Simulation summary

Compound	Symmetry	Functional	Energy above hull [meV/atom]	Density [g/cm³]
monoclinic As2 Ca1 O7 V1	P21/c	r2SCAN+U	59	3.82